Compound & Space group & Case & Method & Result \\
\hline
Li4Ni(PO4)2 & P21/c & - & r2SCAN+U & Λ50 (r2SCAN+U phonon BTE, 300 K) 9.0 nm; relative weight of four-phonon processes in the scattering of heat-conducting phonons at 300 K (r2SCAN+U Boltzmann transport) 19.0 % \\
AuPO4 & C2/c & - & HSE06 & theoretical energy gap 3.56 eV \\
Ba3SrNb2O9 & P-3m1 & - & r2SCAN & theoretical energy gap 3.44 eV \\
Fe7Co & Im-3m & - & r2SCAN+rVV10, from the optical spectrum & Drude plasma frequency 6.21 eV \\
Sc2SO6 & P212121 & - & r2SCAN & electronic contribution to the dielectric constant from r2SCAN 4.31 \\
Gd3GaO6 & Cmc21 & - & r2SCAN & G 62 GPa; E 163 GPa \\
CrTiNbSe4 & Cm & - & r2SCAN & E_form -0.98 eV per atom \\
BiSc3Te2 & Cmcm & spin-orbit: if heavy & the Boltzmann equation for a metal (r2SCAN, scaled by Ziman's formula, with PBEsol's spin-orbit correction) & phonon contribution to the resistivity at 77 K from Ziman's formula with the r2SCAN functional and any spin-orbit coupling (SOC) correction 4.64 μΩ-cm \\
Ba(ClO4)2 & Fddd & - & HSE06 & theoretical direct gap Eg^dir 8.12 eV \\
Ba2YInSe5 & Cmc21 & - & r2SCAN & κL along the highest-κ direction at 300 K (r2SCAN, BTE) 2.60 W/(m·K) \\
GeH4 (monogermane) & P212121 & - & HSE06+D3 & average volume per atom 13.1 Å3/atom \\
In3AlBi4 & P-43m & - & HSE06 & average volume per atom 36.7 Å3/atom \\